Crystal & System & Method & Remark & Result \\
\hline
otherwise H-terminated Si(001)-2×1 & band of the antisymmetric Si-H stretch of SiH3 bonded to C (mixed with the antisymmetric Si-H stretch of SiH3 bonded to Si; one mode per cell) at the reacting site after the step Si2H6(g) → SiH3* + SiH3* (at the two atoms of one dimer (bare Si and bare C)), A$_{cell}$ = 2.4 nm² & rev-vdW-DF2 & the product may have lower forms & mean length of the bonds involved in the stretch 1.496 Å \\
(101)-oriented alpha-cristobalite SiO$_2$ with 4.9 Q3 Si-OH surface sites per nm² & band of the symmetric Ga-C stretch of CH3 bonded to Ga (mixed with the Ga-O stretch of O bonded to Ga and Si; motion of the slab's own bonds; 2 modes per cell) at the reacting site after the step O-H* + GaMe3 → O-GaMe2* + CH4, A$_{cell}$ = 1.6 nm² & PBEsol & the product may have lower forms & mean length of the bonds involved in the stretch 1.941 Å \\
a-InGaZnO$_4$ surface at a coverage of 6.9 OH/nm² & band of the O-H stretch of hydrogen-bonded OH bonded to In and Zr (one mode per cell) at the reacting site after the step O-ZrCl3* + H2O → O-ZrCl2(OH)* + HCl (earlier: ZrCl4 binds at O-H and loses Cl as HCl), A$_{cell}$ = 1.2 nm² & rev-vdW-DF2 & one small patch, and a learned potential made the glass; other bonds also changed, which the equation doesn't show; the product may have lower forms & mean length of the bonds involved in the stretch 1.011 Å \\
clean ($\bar{1}$11) facet of m-ZrO$_2$ & band of the C-H stretch of CH3 bonded to N (the higher in wavenumber of 2 such; one mode per cell) at the reacting site after the step SiMe3(NMe2) → SiMe3* + NMe2*, A$_{cell}$ = 1.3 nm² & rev-vdW-DF2 & the product may have lower forms & mean length of the bonds involved in the stretch 1.104 Å \\
HfO$_2$($\bar{1}$11) (monoclinic, hydroxylated, terminal OH 2.3/nm², bridging OH 2.3/nm²) & band of the symmetric Ga-C stretch of CH2 bonded to C and Ga (2 modes per cell) at the reacting site after the step O-H* + GaEt3 → O-GaEt2* + C2H6, A$_{cell}$ = 1.3 nm² & rev-vdW-DF2 & the product may have lower forms & mean length of the bonds involved in the stretch 1.994 Å \\
OH-terminated α-Al$_2$O$_3$(0001) with 15.3 bridging OH nm⁻² & band of the Mo-O stretch of O bonded to Al and Mo (one mode per cell) at the reacting site after the step O-MoF5* + H2O → O-MoF4(OH)* + HF (earlier: MoF6 binds at O-H and loses F as HF), A$_{cell}$ = 1.4 nm² & PBEsol & the product may have lower forms & mean length of the bonds involved in the stretch 1.754 Å \\
β-Si3N4(0001) with 6.0 NH2 and 6.0 NH per nm² & band of the Si-N stretch of NH bonded to Hf and Si (mixed with the twist of NH2 bonded to Hf and Si; one mode per cell) at the reacting site after the step N-H* + N-Hf(NH2)3* → (N)2Hf(NH2)2* + NH3 (earlier: HfCl4 binds at N-H and loses Cl as HCl, then NH3 replaces the grafted group's Cl with NH2, releasing HCl (three times)), 1.5 nm² cell & rev-vdW-DF2 & the product may have lower forms & mean length of the bonds involved in the stretch 1.739 Å \\
Si$_{0.5}$Ge$_{0.5}$(100) decorated with OH on each dimer's Si atom and H on its Ge atom, zigzag along the row & band of the Si-O stretch of O bonded to Mo and Si (mixed with the Mo-O stretch of O bonded to Mo and Si; bend of GeH bonded to three Si; one mode per cell) at the reacting site after the step O-H* + MoO2Cl2 → O-MoO2Cl* + HCl, A$_{cell}$ = 1.2 nm² & PBEsol & one random arrangement of the alloy; the product may have lower forms & mean length of the bonds involved in the stretch 1.706 Å \\
pristine Pt(111) slab & band of the Mo-O stretch of O bonded to Mo (one mode per cell) at the reacting site after the step MoO2Cl2 → MoO2Cl* + Cl*, A$_{cell}$ = 1.1 nm² & PBEsol & the product may have lower forms & mean length of the bonds involved in the stretch 1.683 Å \\
pristine Ir(111) slab & band of the symmetric C-H stretch of CH3 bonded to Ir (one mode per cell) at the reacting site before the step Me* + H* → CH4 (earlier: CH4 dissociates at a bond to H), A$_{cell}$ = 1.0 nm² & rev-vdW-DF2 & - & mean length of the bonds involved in the stretch 1.100 Å \\
pristine Mo(110) slab & band of the antisymmetric C-H stretch of CH3 bonded to Al and Mo (one mode per cell) at the reacting site after the step AlMe3 → AlMe2* + Me*, A$_{cell}$ = 1.1 nm² & r2SCAN+rVV10 & the product may have lower forms & mean length of the bonds involved in the stretch 1.095 Å; k$_∥$ (Cartesian, interatomic, along the bond) 30.0 eV/Å² \\
pristine Ru(0001) slab & band of the symmetric Ru-F stretch of F bonded to three Ru (2 modes per cell) at the reacting site before the step WF4* → WF3* + F* (earlier: WF6 dissociates at its bond to F, then the fragment gives F to the face), A$_{cell}$ = 1.0 nm² & r2SCAN+rVV10 & - & mean length of the bonds involved in the stretch 2.251 Å; k$_∥$ (Cartesian, interatomic, along the bond) 2.1 eV/Å² \\
otherwise H-terminated Ge(001)-2×1 & band of the symmetric B-H stretch of BH2 bonded to two Ge (one mode per cell) at the reacting site after the step B2H6(g) → BH3* + BH3(g) (at the two atoms of one dimer (bare Ge and bare Ge)), A$_{cell}$ = 2.6 nm² & rev-vdW-DF2 & the product may have lower forms & mean length of the bonds involved in the stretch 1.204 Å \\
pristine Al(111) slab & band of the symmetric Mo-O stretch of O bonded to Al and Mo (one mode per cell) at the reacting site after the step MoO2Cl2 → MoO2Cl* + Cl*, A$_{cell}$ = 1.1 nm² & PBEsol & the product may have lower forms & mean length of the bonds involved in the stretch 1.842 Å \\